crystal; space group; system; theory; remark; result; experimental value
cubic FeCo2Zn; No. 225; -; r²SCAN; -; magnetic moment 1.38 μB/atom; -
rock-salt CsF; -; under uniaxial strain of -0.8% in the [001] direction; PET-OMAD-S (machine-learned potential); -; "energy relative to the unstrained cell 0.222 meV/atom; uniaxial stress, positive in tension -0.344 GPa"; -
rhombohedral RbSrCaO6I; No. 146; -; r²SCAN; -; "lowest optical phonon at the zone centre (negative if imaginary) 82.79 cm⁻¹; mean electronic relative permittivity 3.021; long-wavelength refractive index (mean over directions) 1.738"; -
tetragonal Sc2Rh4Cu2B; No. 139; -; r²SCAN; -; volume 13.6 Å³/atom; -
trigonal Mg5ZnO6; No. 157; -; GGA-PBEsol; -; volume 11.9 Å³/atom; -
rhombohedral AgZn2Ga; No. 160; -; r2SCAN+SOC; -; "density of states within about 0.2 eV of the Fermi level 0.263 states/eV per atom; mean Fermi velocity 10.37 10⁵ m/s"; -
tetragonal Y4Ge2N; No. 139; -; HSE; -; density of states within about 0.2 eV of the Fermi level 0.630 states/eV per atom; -
SrCa3Ge4; Cm; -2% uniaxial strain along [100]; HSE; -; "density of states within about 0.2 eV of the Fermi level 0.320 states/eV per atom; energy relative to the unstrained cell 2.294 meV/atom; uniaxial stress, positive in tension -1.481 GPa"; -
trigonal In6P3AsSb2; No. 156; under uniaxial strain of -1.5% in the [1-100] direction; SG4; -; calculated band gap 0.00 eV; -
rhombohedral Sr2PtPd3; No. 166; -1.6% equibiaxial strain in (10-10); PET-MAD-S 1.6 (machine-learned potential); -; "energy relative to the unstrained cell 5.425 meV/atom; mean in-plane stress, positive in tension -2.705 GPa"; -
rhombohedral KScSe2; No. 166; -; r2SCAN+D3(BJ)-ATM; -; formation energy -1.91 eV/atom; -
rhombohedral Sn2Zn2SSe3; No. 160; -; r²SCAN; -; hole mass (harmonic mean over directions) 0.651 m_e; -
trigonal BaTa2Se6; No. 162; -; LDA; -; elastic constant C44 7.65 GPa; -
trigonal CaAg2Se2; No. 164; -; MACE-MPA-0 (machine-learned potential); -; formation energy -0.86 eV/atom; -
orthorhombic MgTaPt6; No. 65; -; WC; -; density of states within about 0.4 eV of the Fermi level 0.854 states/eV per atom; -
orthorhombic Y2Co2SiGe; No. 74; -; optPBE-vdW; -; volume 17.9 Å³/atom; -
tetragonal SrRuRhAs2; No. 119; -; GGA-PBEsol; -; resistivity at 300 K 44.8 μΩ cm; -
tetragonal YGe2TaO8; No. 119; -; r2SCAN+D3(BJ); without LO-TO splitting; highest zone-center phonon 917 cm-1; -
cubic AlPtCu4; No. 216; -; MS1; -; formation energy -0.20 eV/atom; -
tetragonal CrNi4; No. 87; -; WC; -; density of states within about 0.4 eV of the Fermi level 1.350 states/eV per atom; -
tetragonal ScAlPAs; No. 115; -; GGA-PBEsol; -; elastic constant C44 -4.95 GPa; -
rhombohedral InGa3P3Bi; No. 160; -; MACE-MPA-0 (machine-learned potential); -; formation energy -0.23 eV/atom; -
Cd8SSe7; P3m1; -; GGA-PBEsol; without LO-TO splitting; highest zone-center phonon 276 cm-1; -
monoclinic SiO2; No. 14; +1.5% equibiaxial strain in (100); DD-r2SCANH; -; calculated band gap 10.51 eV; unstrained SiO2 (phase not stated): band gap = 9.0 eV (300 K)
rhombohedral CrRu2In; No. 166; -; optB88-vdW; not the ground state; magnetic moment 0.00 μB/atom; -
Ir3Au; R-3m; -1% biaxial strain in the (0001) plane; TASK; -; "density of states within about 0.2 eV of the Fermi level 0.835 states/eV per atom; mean Fermi velocity 5.768 10⁵ m/s"; -
trigonal ordered In0.375Ga0.625N; No. 156; -; r2SCAN+D3(BJ); -; calculated band gap 0.71 eV; -
CsCuSe; Cmcm; -2.4% uniaxial strain along [100]; HSE; without LO-TO splitting; highest zone-center phonon 324 cm-1; -
cubic NiGaSn; No. 216; -; SevenNet-l3i5 (machine-learned potential); -; lowest optical phonon at the zone centre (negative if imaginary) 125.5 cm⁻¹; -
orthorhombic SiS2; No. 58; -; r²SCAN; -; calculated band gap 1.05 eV; -
orthorhombic RuCoAl; No. 63; -1.6% equibiaxial strain in (001); optB88-vdW; -; magnetic moment 0.61 μB/atom; -
monoclinic Ba3Sr2CaSi2Cl4; No. 5; -; r²SCAN; doubtful: the gap is so narrow that the bands may be inverted; hole mass (harmonic mean over directions) 0.417 m_e; -